Compound & Space group & System & Functional & Remark & Result \\
\hline
α-cristobalite SiO2(101) with 2.4 OSiMe3 and 2.4 OH per nm² & - & band of the O-H stretch of weakly hydrogen-bonded OH bonded to Si (one mode per cell) at the reacting site after the step O-H* + HfCl4 → O-HfCl3* + HCl, 1.6 nm² cell & r²SCAN+rVV10 & such values missed their lab check in r2SCAN+rVV10; one of several forms of this termination; the product may have lower forms & harmonic wavenumber 3804 cm-1; harmonic wavenumber with D in place of H 2771 cm-1 \\
non-crystalline In-Ga oxide of metal composition In:Ga = 1:1 & - & O atom (bonded to 3 Ga at 1.85 to 1.89 Å), pristine structure from quench run 8 & HSE06 on r²SCAN geometries & such values missed their lab check; a learned potential made the glass & quadrupole coupling C_Q of ¹⁷O 4.65 MHz \\
gaseous Cu(nacnac)(NCMe) & - & name: (acetonitrile)(N,N'-dimethyl-2,4-pentanediiminato)copper & r²SCAN-D4//ωB97X-D3(BJ) & not checked against measurements; the ion is at best metastable & anion vertical detachment energy 1.47 eV \\
clean NiAl(110) surface & - & ordered monolayer of the sulfonic acid C4H10O3S (R-SO3H → RSO3* + ½ H2, R = butyl), grafting density 4.33 molecules/nm², 1 per simulation cell & optB88-vdW on rev-vdW-DF2 geometries & not checked against measurements & reaction energy per molecule (from the uncoated surface and the gas, negative if favourable) -2.40 eV \\
gaseous SeMe(OtBu)⁻ & - & doublet, anion of: (tert-butoxo)(methyl)selenium & ωB97X-D3(BJ) & - & zero-point energy 4.375 eV \\
amorphous indium gallium zinc oxide with an atomic ratio of In:Ga:Zn = 3:2:1 & - & O atom (bonded to 1 In, 1 Ga and 2 Zn; 3.32 Å from the defect) at interstitial H (charge -1; as H on metal; nearest metals In at 1.8 Å, Ga at 2.5 Å, Zn at 2.7 Å, In at 3.0 Å and Ga at 3.1 Å) & r2SCAN meta-GGA & such values missed their lab check; a learned potential made the glass; usually not the lowest form at this charge & quadrupole coupling C_Q of ¹⁷O 2.94 MHz; field-gradient asymmetry η 0.69 \\
amorphous InGaZnO$_{4}$ & - & In atom (with a share of the trapped electrons; neighbours O at 2.10, 2.17, 2.21 and 2.33 Å; H at 1.93 Å; nearest metal In at 2.98 Å; 1.68 Å from the defect) at an O vacancy holding one H (charge -1; as H on metal; the missing O was bonded to 3 In; nearest metals In at 1.7 Å, In at 1.8 Å, In at 2.2 Å, Zn at 3.1 Å and In at 3.2 Å) & r2SCAN meta-GGA & a learned potential made the glass; it may ionize in a larger cell; metals trap two of the electrons, and in HSE06 such forms are almost never as stable as charge +1 & gain of s electrons in the atom's sphere (relative to the same atom without the defect) 0.05 \\
amorphous indium gallium zinc oxide with an atomic ratio of In:Ga:Zn = 1:1:4 & - & O atom (bonded to 1 In and 3 Zn; 3.27 Å from the defect) at interstitial H (charge +1; as a hydroxyl; nearest metals Zn at 2.4 Å, Zn at 2.4 Å, Zn at 2.4 Å, Zn at 2.6 Å and In at 2.7 Å) & LAK on r²SCAN geometries & such values missed their lab check; a learned potential made the glass; includes a lasting rearrangement of the glass & quadrupole coupling C_Q of ¹⁷O 3.15 MHz \\
V_N–F complex near the Si(001)/Si$_{3}$N$_{4}$ interface & - & d$_{int}$ = 2.1 Å (in a-Si$_{3}$N$_{4}$, from interface #1) & HISS & one site in one model; a lower state of another sort isn't counted; includes a wider rearrangement of the stack; the defect moves or rebonds away from this site; not checked against measurements & binding energy (positive if bound) relative to a free F atom (Fermi level at the VBM of Si) 7.31 eV; binding energy (positive if bound) relative to a free F atom (Fermi level at mid-gap of Si) 8.01 eV \\
amorphous indium gallium zinc oxide with an atomic ratio of In:Ga:Zn = 1:4:1 & - & Zn atom (bonded to 5 O; 3.68 Å from the defect) at an O vacancy holding one H (charge -1; as H on metal; the missing O was bonded to 3 Ga and 1 Zn; nearest metals Ga at 1.5 Å, Ga at 1.8 Å, Zn at 2.2 Å, Ga at 2.4 Å and Zn at 3.4 Å) & r2SCAN meta-GGA & such values missed their lab check; a learned potential made the glass; it may ionize in a larger cell; metals trap two of the electrons, and in HSE06 such forms are almost never as stable as charge +1 & quadrupole coupling C_Q of ⁶⁷Zn 18.4 MHz; field-gradient asymmetry η 0.45 \\
decomposition of surface-bound MoO$_{2}$I$_{2}$ to surface-bound MoO$_{2}$I and I on Mo(321) with 12.6 coadsorbed NH per nm² & - & in-plane cell area 1.11 nm² & r²SCAN+rVV10//rev-vdW-DF2 & the same calculation in rev-vdW-DF2 missed its lab check on clean surfaces' barriers & energy of the transition state relative to the gas-phase reactant -4.13 eV; energy of the transition state less that on the clean surface, both relative to the gas 3.51 eV \\
InP & F-43m & Cu on In's site at the P core of the 30° Shockley partial, Burgers vector 1/6⟨112⟩, line along ⟨110⟩, glide plane (111), core structure: glide set, with its core atoms paired along the line, one defect per 16.7 Å of line & r2SCAN meta-GGA & not checked against measurements; includes the potential of a charged line, which depends on the cell & transition level above the bulk valence band (-1/-2, at the core) 0.69 eV \\
CdTe (space group F-43m) doped with 2.3×10²⁰ cm⁻³ Br occupying 1.56% of the Te sublattice & - & without spin-orbit coupling, r2SCAN+rVV10 cell size and shape kept as before doping, periodically spaced neutral dopants & r2SCAN meta-GGA & not checked against measurements & shift of the valence band edge on doping (aligned at the host's cores) -0.025 eV; spectral weight kept by the valence band edge 97 %; share of the valence band edge on Br 0.2 %; shift of the conduction band edge on doping (aligned at the host's cores) -0.062 eV; spectral weight kept by the conduction band edge 97 %; share of the conduction band edge on Br 0.6 % \\
As vacancy near the Al$_{2}$O$_{3}$/In$_{0.5}$Ga$_{0.5}$As(001) interface with As termination & - & interface 1 (Al$_{2}$O$_{3}$ on the upper As-terminated In$_{0.5}$Ga$_{0.5}$As(001) face), 1.1 Å into the In$_{0.5}$Ga$_{0.5}$As & TASK & one site in one model; one charge is only metastable; the same calculation in HSE06 missed its lab check & transition level above valence band of In0.5Ga0.5As (+3/+1) -0.18 eV; transition level above valence band of In0.5Ga0.5As (+2/+1) -0.61 eV; transition level above valence band of In0.5Ga0.5As (+1/0) 0.91 eV; transition level above valence band of In0.5Ga0.5As (0/-1) 1.11 eV \\
non-crystalline In-Ga oxide of metal composition In:Ga = 2:1 & - & O atom (bonded to 3 In and 1 Ga at 1.98 to 2.53 Å), pristine structure from quench run 3 & r2SCAN meta-GGA & such values missed their lab check; a learned potential made the glass & quadrupole coupling C_Q of ¹⁷O 3.88 MHz; field-gradient asymmetry η 0.27 \\
the aqueous cleavage of the Si-H bond of SiH(GeH3)(OH)-H (a cluster model of SiGe) by HF2⁻ & - & 3 further explicit waters, etchant at 1 mol/L, associative path & LC-ωPBE-D3(BJ)/SMD//B3LYP-D4 & this method missed its lab check; the change with temperature is unreliable & log10 of the Eyring rate per bond in s⁻¹ (80 °C, 1 mol/L of etchant) 2.2 \\
the reaction Co(iPr-amd)2(g) + 2/3 Si3H8(g) → CoSi2(s) + 4 CH3CCH(g) + 2 CH3CN(g) + 26/3 H2(g) + N2(g) & - & iPr-amd: N,N'-diisopropylacetamidinate & ωB97M-V with measured sublimation enthalpies and rev-vdW-DF2's formation energy of the solid & this method missed its lab check & reaction enthalpy at 298 K 9.15 eV \\
free-standing ZrO$_{2}$ slab (parent phase: polar orthorhombic Pca21, orientation: (101), cation layers: 8) & - & polar axis: c, adsorbate: O as peroxide, atoms added per face per cell: 1, cell area: 37 Å² & r²SCAN on r²SCAN+rVV10 geometries & not checked against measurements; it may have no barrier to the lower form; only metastable & vacuum level at the polarization's positive face minus that at its negative face -2.92 eV \\
Nb$_{3}$Al & Pm$\bar{3}$n & unsupported 1.76-nm-thick nanosheet with (100) faces, made, 13-layer slab, Al/Nb-terminated on both sides, transport along the lower-conductivity in-plane <100> direction at 300 K & PBEsol + non-self-consistent spin-orbit coupling on rescaled r²SCAN geometries & not checked against measurements; functionals differ widely on its moments & ballistic conductance per width (Fermi level shifted by -0.2 eV) 10.3 G₀/nm; ballistic conductance per width (Fermi level shifted by -0.1 eV) 9.59 G₀/nm; ballistic conductance per width (Fermi level shifted by +0.1 eV) 9.15 G₀/nm; ballistic conductance per width (Fermi level shifted by +0.2 eV) 10.1 G₀/nm \\
alpha-TeO2 & P41212 & Ca on Te's site & r2SCAN meta-GGA & - & Bader charge of the Ca atom (defect charge 0) 1.67 e; Bader charge of the Ca atom (defect charge -2) 1.64 e \\
Ta & Im-3m & Mo on Ta's site at the 1/2⟨111⟩ edge dislocation, Burgers vector 1/2⟨111⟩, line along ⟨112⟩, glide plane (110), one defect per 8.0 Å of line & DFT (PBEsol) & - & distance from Mo to its nearest atom (in the bulk) 2.79 Å; Löwdin charge of Mo (in the bulk) 0.09 e \\
AlN & - & Au substitutional on Al (Au$_\text{Al}$), charge 0, spin 1, about C1 symmetry, nucleus: Al with 4 N at 1.87 to 1.90 Å, 3.14 Å from the atom with the most spin & r²SCAN on HSE06 geometries & - & quadrupole coupling eQVzz/h of ²⁷Al 3.02 MHz; net spin on the atom (in its Voronoi cell) 0.001 electrons \\
adsorbed CH$_{3}$ on the Al/Cu-terminated (001) facet of the η2 phase of CuAl (lattice parameters a > c > b) & - & - & rev-vdW-DF2 & - & shortest bond from adsorbate C to surface Al 1.99 Å; C-H bond length within the adsorbate 1.10 Å \\
amorphous GeS2 & - & reaction Ge-S + NH3 → Ge-NH2 + H-S of one molecule with one Ge-S bond, at one 2.42 Å bond picked for a low product, with the attacked Ge bonded to 2 S, and the leaving S to 2 Ge at an angle of 89° to the bond & r²SCAN on r²SCAN+rVV10 geometries & barely checked against measurements; a learned potential made the glass; probably about 0.2 eV too low, to judge by coupled cluster on molecules; the highest of 2 saddles & activation barrier (from the molecule's lowest state beside the bond) 0.94 eV \\
GaAs & - & Sn–O defect pair (Sn$_\text{Ga}$–O$_\text{As}$), charge state 0, C_3v symmetry & PBEsol at r²SCAN's lattice & - & mean distance from O to 3 Ga neighbours (for the defect's O, 64-site cell, one k-point) 2.005 Å \\
rutile GeO2 & P42/mnm & interstitial B, charge +3, no free-carrier scattering, 1e20 defects/cm³, averaged over directions & r²SCAN + T-matrix and Boltzmann transport & this method missed its lab check on dopants that give free carriers; the defect's scattering is probably a little low & reduction of the lattice thermal conductivity at 300 K 31 %; added thermal resistivity at 300 K 8.3 m K/kW \\
RuAl & Pm$\bar{3}$m & Sn randomly substituted for Al, concentration 12% on the aluminum sublattice, 6.1 per 100 sites overall, frozen ions, orientationally averaged & LDA + Kubo-Greenwood on PBEsol geometries & the extrapolation to zero broadening is over 20% unsure & residual resistivity 1.9 μΩ cm; residual resistivity per defect concentration 0.31 μΩ cm per % of sites \\
4H-SiC & P6$_{3}$mc & Sc–Be defect pair (Sc$_\text{Si}$–Be$_\text{Si}$), 4H polytype, charge -1, on the Si site with 4 C at 1.88 to 1.89 Å, atom: Be with 4 C at 1.77 to 2.08 Å, part of the defect & r²SCAN ΔSCF & such values missed their lab check, which had only other elements; HSE06 may give another structure & core-level Be 1s binding-energy shift (relative to Be on Si's site at charge -2) 0.73 eV \\
beta-Ga$_{2}$O$_{3}$ & C2/m & Al substitutional on Ga (Al$_\text{Ga}$), charge 0, at a 6-fold site of Ga, Cs symmetry, atom: the defect's Al, with 6 O as neighbours & r2SCAN meta-GGA & - & on-site force constant (stiffest axis, with all other atoms held) 19.0 eV/Å²; on-site force constant (middle axis, with all other atoms held) 18.6 eV/Å²; on-site force constant (softest axis, with all other atoms held) 14.9 eV/Å² \\
Si$_{0.5}$Ge$_{0.5}$(100) with Si–OH and Ge–H on every dimer, alternating sides along the dimer row & - & N atom (in C8H26N4Sn; bonded to H, 2 C and Sn; donating an H bond to O; N-C 1.46 Å, N-Sn 2.30 Å) of reacted Sn(NMe2)4 (turned into C8H26N4Sn (with H2 from the slab, on Ge)), surface coverage 0.82 nm⁻² & r²SCAN on r²SCAN+rVV10 geometries & one random arrangement of the alloy; other products may be lower & Bader charge of N (ground state) -1.25 e; Bader charge of N (with the core hole, counting its charge) -1.23 e; adsorbate's gain of Bader electrons with the core hole (which overstates the charge transfer) 0.28 \\
GaN(0001), with three F for every four top Ga atoms & - & ligand transfer F* + SiHCl(CH3)2 → Cl* + SiHF(CH3)2, which hands Cl to a top Ga atom (originally bonded to 3 N and 3 F), 1.40 nm² cell & rev-vdW-DF2//r²SCAN+rVV10 & not checked against measurements; the polar slab has an unscreened field & adsorption energy before reaction (negative if bound) -1.19 eV; reaction energy (from the separated reactants to the adsorbed products, before desorption) -1.59 eV; reaction energy (from the separated reactants to the separated products, in the surface's lowest form found) -0.83 eV \\
reaction Cu(P(CH3)3)(acac)* → Cu(P(CH3)3)* + acac* on Al-terminated θ-CuAl2(001) precovered with 5.5 CH3 per nm² & - & 1.83 nm² cell, acac: acetylacetonate & harmonic transition-state theory on r²SCAN+rVV10//rev-vdW-DF2 & the same calculation in rev-vdW-DF2 missed its lab check on clean surfaces' barriers; the surface itself rearranges; the layer rearranges into a higher form than its reference, and a lower one may exist; it may split as it lands; only an estimate, as no saddle converged; may be too fast, as any rise to the separated fragments isn't counted & log10 of the forward rate constant in s⁻¹ (200 °C) 10.2; log10 of the forward rate constant in s⁻¹ (300 °C) 10.6; log10 of the forward rate constant in s⁻¹ (400 °C) 10.9 \\